Simulation summary

Calculations on the gas-phase dissociative ionization e⁻ + cyclohexene → C6H9 (SMILES [CH]1C=CCCC1) + H⁺ + 2 e⁻ with CCSD(T)//ωB97X-D3(BJ) yield a reaction threshold energy from thermochemistry at 0 K of 17.17 eV.
With r²SCAN, we obtain for In on Si's site at the Lomer edge dislocation in Si (Fd-3m) (Burgers vector 1/2⟨110⟩, line along ⟨110⟩, glide plane (001), core structure: 5/7 ring, one defect per 15.4 Å of line) (remark: this method missed its lab check; the crystal between the cell's cores is strongly sheared) a defect–dislocation binding energy for q = -1, positive for attraction of 1.50 eV.